1. orthorhombic TiZr₂Ta₅Si₄ in Cmm2, #35: r²SCAN longest distance from Si to its first shell of neighbours 2.713 Å
2. monoclinic NbWSi₄ in C2/m, #12, biaxially strained by +1.5% in the (100) plane: GGA-PBE longest distance from Si to its first shell of neighbours 2.743 Å, strain normal to the (100) plane -0.576 %
3. orthorhombic MgSiN2 in Pna21, +1.2% biaxial strain in the (010) plane: GGA-PBEsol longest distance from Si to its first shell of neighbours 1.769 Å, strain normal to the (010) plane -0.996 %
4. orthorhombic ordered Sn₀.₅Si₁.₅GeC in Pmm2, #25, biaxially strained by +1.6% in the (001) plane: r²SCAN longest distance from Si to its first shell of neighbours 2.312 Å, strain normal to the (001) plane -2.752 %
5. orthorhombic CoNi₃Si₈ in Cmmm, #65: GGA-PBEsol longest distance from Si to its first shell of neighbours 2.692 Å
6. CePtSi2 in Cmcm, +1% biaxial strain in the (100) plane: GGA-PBE longest distance from Si to its first shell of neighbours 2.458 Å, strain normal to the (100) plane -0.901 %
7. SiGe in Pmma, +0.5% biaxial strain in the (001) plane: GGA-PBE longest distance from Si to its first shell of neighbours 2.429 Å, strain normal to the (001) plane -0.343 %
8. GeSi2O6 in C222, at 6 GPa: GGA-PBEsol longest distance from Si to its first shell of neighbours 1.607 Å, change in volume -4.835 %
9. kyanite (Al2SiO5) in P-1: r²SCAN longest distance from Si to its first shell of neighbours 1.649 Å
10. orthorhombic ordered Ge₀.₂₅Si₀.₇₅ in Pmm2, #25, under 1 GPa: GGA-PBEsol longest distance from Si to its first shell of neighbours 2.390 Å, change in volume -1.103 %
11. orthorhombic ordered Ta₀.₅Nb₀.₅VSi₂ in Pmmm, #47: GGA-PBEsol longest distance from Si to its first shell of neighbours 2.906 Å
12. orthorhombic Zr₂MoRu₃Si₃ in Amm2, #38, biaxially strained by -0.75% in the (001) plane: r²SCAN longest distance from Si to its first shell of neighbours 2.786 Å, strain normal to the (001) plane 0.648 %
13. orthorhombic ordered Mo₅Ge₁.₅Si₁.₅ in Fmm2, #42, uniaxially strained by -3.6% along [100]: GGA-PBE longest distance from Si to its first shell of neighbours 2.746 Å, mean transverse strain 0.941 %
14. orthorhombic W₂MoSi₆ in C222, #21, biaxially strained by -0.5% in the (001) plane: GGA-PBE longest distance from Si to its first shell of neighbours 2.684 Å, strain normal to the (001) plane 0.332 %
15. monoclinic Pt₃Pd₂Ni₃Si₄ in Pm, #6, uniaxially strained by +0.5% along [001]: GGA-PBE longest distance from Si to its first shell of neighbours 2.775 Å, mean transverse strain -0.183 %
16. monoclinic TiSi₂O₆ in C2, #5, uniaxially strained by -2.4% along [010]: GGA-PBE longest distance from Si to its first shell of neighbours 1.636 Å, mean transverse strain -0.009 %